Calculated properties

K2PbSSe [P21/m], (010) surface, 4.3 Å film | DFT (r2SCAN) | electron affinity 1.49 eV
Ba2PdSe [R-3m], (11-20) surface, 6.8 Å film | DFT (r2SCAN) | electron affinity 2.51 eV
monoclinic ordered In0.8Ga0.2P0.4As0.6 [C2], (100) face, 18.7 Å slab | hybrid DFT (HSE06) | electron affinity 3.43 eV
monoclinic V2BaO6 [C2/m], (010) face, 5.6 Å slab | DFT (r2SCAN) | electron affinity 3.82 eV
In3SeF7, point defect O_F (site 1 of 3) in a sheet, 1 out of 21 | HISS (remark: doubtful) | electron affinity 7.87 eV
DyRuAsO [P4/nmm], (100) surface, 4.0 Å film | DFT (r2SCAN) | electron affinity 4.23 eV
monoclinic ordered In0.2Ga0.6Al0.2P [Cm], (010) face, 3.9 Å slab | HSE12 | electron affinity 3.37 eV
orthorhombic SnPb2SSe2 [Imm2], (100) face, 8.5 Å slab | DFT (r2SCAN) | electron affinity 3.42 eV
tetragonal HgLi2SiSe4 [I-42m], (100) face, 11.4 Å slab | DFT (r2SCAN) | electron affinity 3.69 eV
tetragonal HgS [P4_2/mnm], (001) face, 12.5 Å slab | DFT-PBEsol | electron affinity 5.17 eV
orthorhombic CaBaSi [Pnma], (010) face, 5.0 Å slab | hybrid DFT (HSE06) | electron affinity 2.11 eV
trigonal Sc2Se3 [P-3m1], nanosheet, 1L | HSE06+D3 | electron affinity 4.63 eV
NbAgRb2S4, (010)-oriented film, ~14 Å thick, outermost S replaced by Se | hybrid DFT (HSE06) | electron affinity 3.03 eV
rhombohedral ordered Mg0.25Cd0.75S0.25Te0.75 [R3m], (11-20) face, 6.7 Å slab | DFT (LDA) | electron affinity 3.86 eV
In2GeS [I-42d], (110) surface, 4.2 Å film | DFT-PBEsol | electron affinity 3.72 eV
orthorhombic ordered In0.6Ga0.2Al0.2Sb [Imm2], (100) face, 6.8 Å slab | DFT (r2SCAN) | electron affinity 4.52 eV
tetragonal BiSr4Te2Br [I4/mmm], (100) face, 16.4 Å slab | hybrid DFT (HSE06) | electron affinity 2.25 eV
hexagonal KICl2 [P6_3/mmc], (11-20) face, 10.0 Å slab | DFT-PBEsol | electron affinity 3.88 eV
Hg2Zn3Se4Te [R3m], (010) surface, 8.4 Å film | rev-vdW-DF2 | electron affinity 4.53 eV
trigonal ordered Cd0.75Hg0.25Te [P3m1], (11-20) face, 11.5 Å slab | TM | electron affinity 3.95 eV
rhombohedral AlInO3 [R3c], (11-20) face, 7.7 Å slab | DFT-PBEsol | electron affinity 4.81 eV
InSiTe3, nanosheet | SCAN+rVV10 | electron affinity 4.44 eV
rhombohedral Zr3N4 [R-3m], (11-20) face, 5.1 Å slab | DFT (r2SCAN) | electron affinity 2.32 eV
rock-salt SrS [Fm-3m], (001) face, 9.0 Å slab | AM05 | electron affinity 1.53 eV